First-principles data

[r2SCAN+rVV10] C11H19NO8 [P21]: energy spacing of the two uppermost valence bands = 0.00 eV
[DFT (r2SCAN)] ordered V3Sn0.75Ge0.25 [Pmmm]: largest local spin moment inside an integration sphere = 1.32 μ_B
[DFT (r2SCAN)] BaN2 [I4/mmm]: real part of the dielectric function at 633 nm = -6.2, imaginary part of the dielectric function at 633 nm = 7.5
[r2SCAN+U] TlZnMoF6 [Imma]: volume = 16.9 Å3/atom
[r2SCAN+rVV10] La6RuBi2 [P-62m]: PDOS(E_F) of lanthanum 5d orbitals per eV per atom of La = 0.80, PDOS(E_F) of lanthanum 4f orbitals per eV per atom of La = 0.071, PDOS(E_F) of ruthenium 4d orbitals per eV per atom of Ru = 0.43, PDOS(E_F) of bismuth 6s orbitals per eV per atom of Bi = 0.015, PDOS(E_F) of bismuth 6p orbitals per eV per atom of Bi = 0.10
[DFT (r2SCAN)] Pd7Pt2Bi2 [Imm2]: PDOS(E_F) of palladium 4d orbitals per eV per atom of Pd = 0.57, PDOS(E_F) of platinum 5d orbitals per eV per atom of Pt = 1.09, PDOS(E_F) of bismuth 6s orbitals per eV per atom of Bi = 0.16, PDOS(E_F) of bismuth 6p orbitals per eV per atom of Bi = 0.36
[r2SCAN+rVV10 shifted to the HSE06 gap] Li2PbNpBr8 [P-1]: theoretical excess of the optical onset over the energy gap = 0.18 eV, direct absorption edge (α = 10 μm⁻¹) = 4.83 eV, α at 589 nm (direct transitions only) = 0.00 per μm, photovoltaic efficiency limit of a 0.5 μm film from direct optical transitions = 10.4 %
[r2SCAN+rVV10 shifted to the HSE06 gap] ordered K0.5Li0.5GaBr4 [R-3]: RI (long-wavelength limit) = 1.84, high-frequency relative permittivity = 3.40, n at 589 nm = 1.89, zero-frequency electronic birefringence Δn(0) = 0.020, Δn(589 nm) = 0.023, Abbe number = 29
[DFT (r2SCAN)] Ca2MnB10 [Pbam]: total magnetic moment per atom = 0.00 μB/atom
[DFT (r2SCAN)] LiHf2Al9 [P4/mmm]: N(E_F) including spin-orbit coupling = 0.38 per eV per atom, E_coh (SOC) = 4.14 eV/atom
[hybrid DFT (HSE06)] C12H8ClNO2S2 [P-1]: theoretical minimum direct band gap = 2.48 eV, theoretical energy gap including spin-orbit interaction = 2.44 eV
[r2SCAN+rVV10] spinel Lu2MgSe4: asymmetry parameter of the electric field gradient at Se = 0.00
[r2SCAN+rVV10] La8As3Te4Se [R-3m]: plasma frequency = 2.97 eV, RMS Fermi velocity = 4.99 ×10⁵ m/s, ρ·λ = 29.8 ×10⁻¹⁶ Ω m², ω_p,min = 2.53 eV, Drude plasma energy (maximum over directions) = 3.16 eV, electrical resistivity times electron mean free path (ρ·λ) for transport along the best axis = 26.9 ×10⁻¹⁶ Ω m²
[r2SCAN+rVV10] BaCuSnSe3 [P21/m]: nearest-neighbour bond length d(Cu–Se) = 2.42 Å, nearest-neighbour bond length d(Sn–Se) = 2.79 Å, nearest-neighbour bond length d(Ba–Se) = 3.28 Å
[r2SCAN+rVV10] ordered Cs0.25Rb0.25K0.5I [P2/m]: principal EFG component V_zz at the Cs site = -1.95 ×10²¹ V/m², asymmetry parameter of the electric field gradient at Cs = 0.59, Cs quadrupolar coupling magnitude = 0.162 MHz, Cs NQR frequency ν_NQR (highest line) = 0.033 MHz, principal EFG component V_zz at the Rb site = -1.09 ×10²¹ V/m², asymmetry parameter of the electric field gradient at Rb = 0.42
[DFT (r2SCAN)] PdNb4S8 [P63/mmc]: mean imaginary dielectric constant ε₂ due to interband transitions at wavelengths of 800 to 2500 nm = 15
[DFT (r2SCAN)] LaNiRuB2 [I-4m2]: volume = 14.5 Å3/atom
[DFT (r2SCAN)] AuZr2O2 [I4/mmm]: O quadrupolar coupling magnitude = 0.420 MHz, O NQR frequency ν_NQR (highest line) = 0.126 MHz
[DFT (r2SCAN)] AgZn3 [Pmm2]: volume = 14.9 Å3/atom
[r2SCAN+U] Li4FeO4 [P-1]: formation energy from the elements = -1.86 eV/atom
[DFT (r2SCAN)] Hf3Fe8Sn [R3m]: local magnetic moment on Sn = -0.04 μ_B
[r2SCAN+rVV10] Tl3NbSe4 [I-43m]: average Bader volume per Tl atom = 30.2 Å^3, average Bader volume per Nb atom = 15.6 Å^3, average Bader volume per Se atom = 34.1 Å^3
[r2SCAN+rVV10] Cs2PtBr4Cl2 [I4/mmm]: formation energy from the elements = -1.35 eV/atom
[DFT (r2SCAN)] Ca3MgAl [Cmcm]: interband part of Im ε(ω) at a photon energy of 3 eV = 8.2, interband part of Im ε(ω) at a photon energy of 5 eV = 2.1
[DFT (r2SCAN)] SrNiGe2 [Cmcm]: interband part of Im ε(ω) at a photon energy of 3 eV = 11, interband part of Im ε(ω) at a photon energy of 5 eV = 6.4
[DFT (r2SCAN)] Sc2In4O9 [P-3c1]: m_e* (∥ ab) = 0.32 mₑ, conduction-band effective mass along c = 0.36 mₑ
[r2SCAN+SOC] CuNbO3 [P21/c]: valence-band spin splitting = 0.00 meV, k-linear spin-splitting coefficient of the valence band = 0.00 eV Å, spin splitting of the conduction band = 0.00 meV, spin-splitting strength α in the conduction band = 0.00 eV Å
[DFT (r2SCAN)] La4Ce3AcN8 [R-3m]: average La Bader charge = 1.74 e, average Ce Bader charge = 1.86 e, average Ac Bader charge = 1.87 e, average N Bader charge = -1.80 e
[DFT (r2SCAN)] CaZn2Ga3 [P6/mmm]: Fermi-level density of states = 0.32 per eV per atom
[r2SCAN+SOC] KIrBeH6 [P312]: r2SCAN-calculated gap including spin-orbit effects = 2.57 eV
[DFT (r2SCAN)] V2Co3Ga2 [R-3m]: bulk modulus B = 171 GPa
[r2SCAN+rVV10] ordered Cs0.5K0.5Li2Sb [Pmm2], Mössbauer hyperfine parameters of 121Sb: ⟨δ⟩ relative to InSb = 1.66 mm/s